Computed values

## wurtzite GaN (space group P63mc), Cd on Ga's site next to Fe on Ga's site, charge -1, spin 5/2, about Cs symmetry, nucleus: Ga with 4 N at 1.94 to 1.95 Å, 3.17 Å from the atom with the most spin, mean of 2 alike, the lower in isotropic coupling's size of 2 such
DD-PBE0 on HSE06 geometries results
nuclear quadrupole coupling constant (NQCC) of gallium-69: 2.51 MHz
local spin population from Voronoi analysis: 0.008 electrons